[PBEsol on r²SCAN geometries] extra ruthenium atom in CH2-bridged organosilicate glass (SiCOH) with a CH2 bridge fraction of 0.25, ε_F = E_g/2, referenced to the VBM (remark: not checked against measurements; the glass is a bond-switching model; this method may prefer other sites): most stable charge state = 0.00 e